First-principles data

Mn4 Pd1 V5 (space group P4/mmm)
functional: r²SCAN + spin-orbit coupling
magnetic anisotropy constant K: -0.44 MJ/m³
magnetocrystalline anisotropy (MCA): -0.042 meV per magnetic atom

YCr(PO4)2 (space group P-3m1)
functional: r²SCAN + spin-orbit coupling
magnetic anisotropy constant K: 0.018 MJ/m³
magnetocrystalline anisotropy (MCA): 0.016 meV per magnetic atom

YCo6Si4 (space group P-6m2)
functional: r²SCAN + spin-orbit coupling
magnetic anisotropy constant K: -0.15 MJ/m³
magnetocrystalline anisotropy (MCA): -0.042 meV per magnetic atom

TiCoNiCu (space group F-43m)
functional: r²SCAN + spin-orbit coupling
magnetic anisotropy constant K: -0.42 MJ/m³
magnetocrystalline anisotropy (MCA): -0.12 meV per magnetic atom

ScHfCoSi2 (space group C2/m)
functional: r²SCAN + spin-orbit coupling
magnetic anisotropy constant K: 0.046 MJ/m³
magnetocrystalline anisotropy (MCA): 0.022 meV per magnetic atom

Bi2 Fe1 Pd9 (space group P4/mmm)
functional: r²SCAN + spin-orbit coupling
magnetic anisotropy constant K: -0.17 MJ/m³
magnetocrystalline anisotropy (MCA): -0.21 meV per magnetic atom

Cr1 Pd3 (space group I4/mmm)
functional: r²SCAN + spin-orbit coupling
magnetic anisotropy constant K: 0.96 MJ/m³
magnetocrystalline anisotropy (MCA): 0.35 meV per magnetic atom

Co2 Sc5 Te1 (space group I4/mcm)
functional: r²SCAN + spin-orbit coupling
magnetic anisotropy constant K: -0.16 MJ/m³
magnetocrystalline anisotropy (MCA): -0.080 meV per magnetic atom

Co1 Mo1 Ni1 (space group Imm2)
functional: r²SCAN + spin-orbit coupling
magnetic anisotropy constant K: 0.24 MJ/m³
magnetocrystalline anisotropy (MCA): 0.055 meV per magnetic atom

Ti4 V9 (space group R-3m)
functional: r²SCAN + spin-orbit coupling
magnetic anisotropy constant K: 0.025 MJ/m³
magnetocrystalline anisotropy (MCA): 0.0099 meV per magnetic atom

GeV(BO3)2 (space group R-3)
functional: r²SCAN + spin-orbit coupling
magnetic anisotropy constant K: 0.035 MJ/m³
magnetocrystalline anisotropy (MCA): 0.020 meV per magnetic atom

As1 Gd2 O2 Sb1 Zn2 (space group P4mm)
functional: r²SCAN + spin-orbit coupling
magnetic anisotropy constant K: -0.21 MJ/m³
magnetocrystalline anisotropy (MCA): -0.096 meV per magnetic atom